Task: estimate the r2SCAN+rVV10 result for AlGeTe (space group R-3m).
Answer: shear modulus of elasticity 21.0 GPa, elastic modulus (E) 51.7 GPa, Poisson's ratio (μ) 0.23, volumetric mass density 4.47 g/cm³, bulk modulus of elasticity 28.7 GPa and A^U 1.8

Q: What does r²SCAN give for ZrGeTe (space group P4/nmm) (remark: metallic, and in good metals electrons carry most of the heat)?
A: The electronic heat conductivity λ<sub>e</sub> at 300 K by the Wiedemann–Franz–Lorenz law is 38 W/m·K, the bulk modulus divided by modulus of rigidity is 1.15, the speed of longitudinal sound waves is 3.54 km s⁻¹, the S-wave velocity V<sub>S</sub> is 2.24 km s⁻¹, the Debye sound velocity v<sub>D</sub> is 2.47 km s⁻¹, the Debye temperature θ<sub>D</sub> is 255 K and the minimal lattice thermal conductivity (k<sub>min</sub>) is 0.54 W/m·K.

Q: What does r2SCAN+rVV10 give for tetragonal NbOBr<sub>3</sub> (space group P-42<sub>1</sub>m, tetragonal)?
A: The shortest Nb–O distance is 1.79 Å and the shortest Nb–Br distance is 2.44 Å.

Q: What does HSE06 give for KAuNpS3 (space group Cmcm)?
A: The calculated minimum direct band gap is 2.03 eV.

Q: What does r²SCAN give for ZrPd6Cu5 (space group Cmmm)?
A: The Im ε<sub>inter</sub> at ħω = 3 eV is 14 and the Im ε<sub>inter</sub> at ħω = 5 eV is 6.8.

Task: estimate the r2SCAN+rVV10 result for cubic Cs<sub>3</sub>BiO<sub>3</sub> (space group P2<sub>1</sub>3, cubic).
Answer: rate of change of the band gap with pressure 74.8 meV/GPa, calculated band gap volume deformation potential -1.59 eV, calculated dE_g^dir/d ln V -1.48 eV and bulk modulus of elasticity 21.2 GPa

Task: estimate the r²SCAN result for monoclinic RbHgF<sub>4</sub> (space group C2/c, monoclinic).
Answer: hole mass 2° off the a-axis 14 m0

Task: estimate the r²SCAN result for monoclinic GdGaGe<sub>2</sub>O<sub>7</sub> (space group P2<sub>1</sub>/c, monoclinic).
Answer: magnetization 0.61 T